Computed values

formula, symmetry, system, method, remark, result
GaBP2, P-4m2, on the lattice of GaBAs2, PBEsol, -, calculated energy gap 0.57 eV
Sn3Fe3V2, "Pmmm, No. 47", -, r2SCAN, doubtful: it includes the strain energy of another functional's geometry, formation energy per atom 0.21 eV atom⁻¹
ReMo4S9Te, "Cm, No. 8", -2.4% biaxial strain in the (001) plane, HSE06+D3(BJ), -, magnetic moment per atom 0.06 Bohr magnetons per atom
Ir2YGe2, "P4/nmm, No. 129", -, HSE06, -, mean density of states in a window of roughly ±0.2 eV centred on E_F 0.361 states/eV per atom